According to GGA-PBEsol, K2YO6I [Fm-3m] has a K0 of 124 GPa.
According to GGA-PBEsol, WSiGe [P3_212] has a ΔHf of -0.13 eV/atom.
According to r²SCAN, Ga substituting for In in Ni3Au2In2 [R-3m] (25% Ga) has a unit-cell edge length a of 4.280 Å, a lattice constant c of 20.25 Å, a doped-site bond distance d_avg, averaged over the 10 nearest neighbours of 2.667 Å and an atomic volume change ΔΩ/Ω0 of -2.696 %.
At the HSE level, the (1 1 0) surface of Zr5RuFe4 [P4/mmm] (6.7 Å film) shows a mean density of states in a window of roughly ±0.2 eV centred on EF of 0.442 states/eV per atom, a spin polarisation in the vicinity of the Fermi level of -16.21 % and a largest on-site spin moment of 2.785 Bohr magnetons.
According to MS-B86bl, a film, in (100) orientation, of SrAu5Zn (about 11 Å thick) (remark: doubtful) has a mean density of states in a window of roughly ±0.2 eV centred on EF of 0.317 states/eV per atom.
At the GGA-PBEsol level, Cu2ZrS3 [C2/m] (remark: doubtful) shows a hole effective mass (harmonic mean over directions) of 0.663 m_0.
At the MS1 level, LuTaO4 [C2/m] (remark: doubtful: it includes the strain energy of another functional's geometry) shows a ΔHf of -3.27 eV/atom.
At the HSE level, Br substituting for Te (site 2 of 4) in HgZn5Te6 [R3] (1 in 12) shows a computed HOMO-LUMO energy gap ΔEHL of 0.000 eV.
At the HSE level, CaPb4Te4Se [I4/m] shows a V/N of 33.2 A^3/atom.
At the PET-OMat-S (machine-learned potential) level, Y5PtTe4 [I4/mmm] shows a ΔHf of -1.30 eV/atom.
At the DFT-LDA level, Mn2Fe3Pt2Ni3 [P4mm] (remark: not the ground state) shows a mean density of states in a window of roughly ±0.4 eV centred on EF of 1.222 states/eV per atom, a spin polarisation in the vicinity of the Fermi level of -36.21 % and a largest on-site spin moment of 3.381 Bohr magnetons.
According to rev-vdW-DF2, mercury at the cadmium position (site 2 of 5) in Cd5ZnS3Te3 [Cm] (1 in 15) has a computed width of the largest electronic gap close to EF of 0.393 eV and a computed HOMO-LUMO energy gap ΔEHL of 0.393 eV.
According to r²SCAN+D3(BJ), Mo3VSe7Te [Cm] has a mean density of states in a window of roughly ±0.4 eV centred on EF of 0.411 states/eV per atom.
According to PBEsol+DMFT, nickel at the silver position in CsAgF3 [C2/m] (1 in 6) has a largest long-lived d-shell local moment in the paramagnetic state of 1.796 Bohr magnetons and a largest instantaneous d-shell moment m_inst of 1.848 Bohr magnetons.
At the v2-sregTM level, the (1 0 1) surface of RhIn2 [I4/mcm] (10.7 Å film) (remark: doubtful) shows a mean density of states in a window of roughly ±0.2 eV centred on EF of 0.421 states/eV per atom.
According to HSE, a neutral strontium monovacancy (8-fold site) in Sr3Fe2O4Cl2 [I4/mmm] (33-atom cell) has a net spin magnetization integrated over the cell of 26 Bohr magnetons and a largest on-site spin moment of 3.940 Bohr magnetons.